Calculated properties

We ran WC on ordered In₀.₅Ga₀.₅N (space group P3m1) and found that its formation energy per atom is -0.19 eV/atom. We ran GGA-PBE on ordered BaZr₀.₅Ti₀.₅O₃ (space group Amm2) and found that its formation energy per atom is -3.18 eV/atom. When HfNiGe (space group P4/nmm) is calculated with RPBE (remark: doubtful: it includes the strain energy of another functional's geometry), the formation energy per atom is -0.65 eV/atom. When Nb2CrSi6 (space group C222) is calculated with revPBE, the formation energy per atom is -0.41 eV/atom. When LuTaO4 (space group Cmmm) is calculated with GGA-PBE, the formation energy per atom is -3.21 eV/atom. When Li₂NbOsS₆ (space group R3) is calculated with SevenNet-0 (machine-learned potential), the formation energy per atom is -0.57 eV/atom. We ran GGA-PBEsol on ScIn₂AlO₆ (space group R3) and found that its formation energy per atom is -2.47 eV/atom. We ran GGA-PBEsol on ordered PtSi₀.₂₅Ge₀.₇₅ (space group Pm) (remark: doubtful: it includes the strain energy of another functional's geometry) and found that its formation energy per atom is -0.31 eV/atom. We ran rVV10 on GaInBN₃ (space group Amm2) and found that its formation energy per atom is 0.00 eV/atom. When Ba₂LaNbO₆ (space group C2/m) is calculated with AM05, the formation energy per atom is -3.13 eV/atom. We ran vdW-DF-cx on δ-Pd₂Al₃ (remark: doubtful: it includes the strain energy of another functional's geometry) and found that its formation energy per atom is -0.72 eV/atom. We ran PBE+D3 on ordered Ga₀.₅Al₀.₅As₀.₅Sb₀.₅ (space group R3m) and found that its formation energy per atom is -0.25 eV/atom. When Hg₃SeTe₂ (space group Imm2) is calculated with r²SCAN (remark: doubtful: it includes the strain energy of another functional's geometry), the formation energy per atom is -0.20 eV/atom. We ran PBE+U on CaPrCrO₄ (space group Cmc2₁) and found that its formation energy per atom is -3.15 eV/atom. We ran WC on Zr₃CN₂ (space group C2/m) (remark: doubtful: it includes the strain energy of another functional's geometry) and found that its formation energy per atom is -1.81 eV/atom. When WGeO4 (space group R-3m) is calculated with GGA-PBEsol (remark: doubtful: two programs disagree under PBEsol), the formation energy per atom is -1.67 eV/atom. We ran rVV10 on Hf₃VN₄ (space group Imm2) (remark: doubtful: it includes the strain energy of another functional's geometry) and found that its formation energy per atom is -1.49 eV/atom. When YSc₂BN₄ (space group I4/mmm) is calculated with r²SCAN, the formation energy per atom is -1.14 eV/atom. We ran SevenNet-0+D3(BJ) (machine-learned potential) on gallium(II) sulfide (GaS) (space group P6̄m2) and found that its formation energy per atom is -0.73 eV/atom. Experiment gives GaS (hexagonal, P63/mmc) a formation enthalpy of -209.2 kJ/mol (298 K). When AgCuIn4 (space group I422) is calculated with GGA-PBEsol, the formation energy per atom is -0.02 eV/atom. When Ba2HfTiSe6 (space group Pmm2) is calculated with GGA-PBE, the formation energy per atom is -1.49 eV/atom. When Al₃N₂Sb (space group P3m1) is calculated with GGA-PBE, the formation energy per atom is -0.72 eV/atom. When Ta8Nb2B5 (space group C2/m) is calculated with SevenNet-0 (machine-learned potential), the formation energy per atom is -0.51 eV/atom. When TaP4 (space group P4/mmm) is calculated with GGA-PBE, the formation energy per atom is -0.24 eV/atom. When CdZnW4O10 (space group Amm2) is calculated with r²SCAN, the formation energy per atom is -1.67 eV/atom. We ran rVV10 on zirconium diselenide (ZrSe₂) (space group P2₁/c) and found that its formation energy per atom is -1.23 eV/atom. We ran GGA-PBEsol on Cu3Au-type TaIr₃ (remark: doubtful: it includes the strain energy of another functional's geometry) and found that its formation energy per atom is -0.68 eV/atom. When InCuO (space group Cmme) is calculated with GGA-PBEsol (remark: doubtful: it includes the strain energy of another functional's geometry), the formation energy per atom is -0.42 eV/atom. We ran LAK on HfWNb₂Si₄ (space group Pm) (remark: doubtful: it includes the strain energy of another functional's geometry) and found that its formation energy per atom is -0.41 eV/atom. When C15 HfV₂ is calculated with DFT-LDA, the formation energy per atom is 0.02 eV/atom. We ran GGA-PBE on Fe₃Ni₂In₈ (space group I4̄2m) and found that its formation energy per atom is 0.21 eV/atom. We ran GGA-PBE on Re3Fe3Ni2 (space group Amm2) (remark: doubtful: it includes the strain energy of another functional's geometry) and found that its formation energy per atom is 0.08 eV/atom.